Computed values

| crystal | symmetry | functional | average volume per atom [Å3/atom] |
|---|---|---|---|
| tetragonal yttrium scandium indium fluoride Y₂ScInF₁₂ | I4̄2m | SevenNet-l3i5+D3(BJ) (machine-learned potential) | 19.3 |
| RuNiGe2 | Pmn21 | DFT (PBE) | 14.4 |
| In2NCl | Pmn21 | DFT-LDA | 22.3 |
| rhombohedral ordered In₀.₄Ga₀.₂Al₀.₄P | R3m | DFT (PBEsol) | 22.3 |